r2SCAN+rVV10//rev-vdW-DF2 predicts that the reaction Al(CH3)I2* → AlI2* + CH3* on Al-terminated D023-ZrAl3(110) (remark: the same calculation in rev-vdW-DF2 missed its lab check) has an energy barrier for the surface reaction from the adsorbed initial state of 0.03 eV and a TS energy vs. gas-phase reactant of -2.05 eV.

r²SCAN predicts that Au on C's site in Ti2AlC (P63/mmc) (remark: not checked against measurements) has a defect formation energy of dissolved Au, carbon chemical potential from diamond, Au from its bulk of 6.46 eV.

r2SCAN ΔSCF predicts that the C–Ca complex (C_Al–Ca_Al) in alpha-Al2O3 (R-3c) (charge 0, atom: C with 3 O at 1.25 to 1.33 Å and 1 Ca at 2.99 Å, part of the defect) (remark: such values missed their lab check; less sure, as charge may have moved towards the hole) has a C 1s BE shift referenced to the carbon-on-aluminum defect with charge +1 of -0.51 eV and a final-state contribution to the C 1s core-level shift relative to C on the Al site in charge state +1 of 0.06 eV.

rev-vdW-DF2 predicts that the formation of NH2* and H* from NH3* on the Ir(111) slab with Cp preadsorbed at a surface density of 1.2 nm⁻² (1.61 nm² cell) (remark: this method missed its lab check on clean surfaces' barriers; any barrier to entering the layer is left out) has a TS energy vs. gas-phase reactant of 0.20 eV.

LAK on r2SCAN geometries predicts that an In atom (bonded to 6 O; to 5 O without the defect; 2.51 Å from the defect) at interstitial H (charge -1; as a hydroxyl; nearest metals In at 2.4 Å, Ga at 2.5 Å, In at 2.5 Å, In at 2.6 Å and Zn at 2.7 Å) in amorphous 4:1:1 indium-gallium-zinc oxide (remark: such values missed their lab check, which had only other elements; a learned potential made the glass; it may ionize in a larger cell; metals trap two of the electrons, and in HSE06 such forms are almost never as stable as charge +1; includes a lasting rearrangement of the glass) has a C_Q (e²qQ/h) of ¹¹⁵In of -258 MHz.

r²SCAN gives the Al–H complex (Al_Ti–H_i) in tetragonal SrTiO3 (I4/mcm) (charge 0) (remark: such values missed their lab check) an initial-state O 1s BE shift vs. pristine bulk (one atom, 1.1 Å from defect center) of 1.08 eV, an initial-state O 1s BE shift vs. pristine bulk (one atom, 1.7 Å from defect center) of -0.12 eV, an O 1s binding-energy shift from the defect-free crystal in the initial-state approximation (average of 2 atoms 2.2 Å from the defect center) of -0.19 eV, an initial-state O 1s BE shift vs. pristine bulk (one atom, 2.6 Å from defect center) of -0.15 eV, an initial-state O 1s BE shift vs. pristine bulk (one atom, 2.9 Å from defect center) of -0.14 eV and an initial-state O 1s BE shift vs. pristine bulk (one atom, 3.1 Å from defect center) of 0.05 eV.

r2SCAN with HSE06 band edges + a hydrogenic model with r2SCAN's band mass predicts that a Se-on-P substitution in cubic GaP (in the growth that favours it most, with chemical potentials relative to the elements of -1.38 eV for Se and -1.05 eV for P) (remark: not checked against measurements) has a formation energy at the VBM for charge state 0 of 1.60 eV.

LAK ΔSCF on r2SCAN geometries gives a Ga atom (neighbours O at 1.85, 1.92, 1.92 and 2.04 Å; H at 1.71 Å; nearest metal Ga at 2.91 Å; 1.71 Å from the defect) at interstitial H (charge -1; as H on metal; nearest metals Ga at 1.7 Å, In at 1.8 Å, Ga at 2.3 Å, In at 2.8 Å and Ga at 3.6 Å) in amorphous In-Ga-O with In:Ga = 1:5 (remark: not checked against measurements; a learned potential made the glass; usually not the lowest form at this charge; without the cell's charged background, about 0.2 eV higher per unit of positive charge) a Ga 2p core-level binding energy shift relative to the Ga average in the defect-free film of 0.24 eV.